{"compound": "amorphous SiO2 with 4.1 OH/nm²", "system": "reaction O-H* + Ru(PhEt)(Et-chd) → O-Ru(PhEt)(Et-chd·H)* (Ru(PhEt)(Et-chd) = (1-ethyl-1,4-cyclohexadiene)(ethylbenzene)ruthenium) at a full inhibitor layer of trimethoxy(propyl)silane (bound by Si(nPr)(OMe)3 + H* → SiC5H13O2* + CH4O; 2.8 per nm²), 1.45 nm² cell, gas at 10 Pa", "method": "transition-state theory on optB88-vdW//r²SCAN+rVV10", "remark": "not checked against measurements; a structure isn't fully relaxed; crowded by its periodic images; from a constrained structure, not a true saddle; one patch of a glass that a learned potential made; the slab has a lower form; with estimated vibrations", "decadic logarithm of the rate coefficient in s⁻¹ for reaction out of the adsorbed state at 250 °C": -47.9}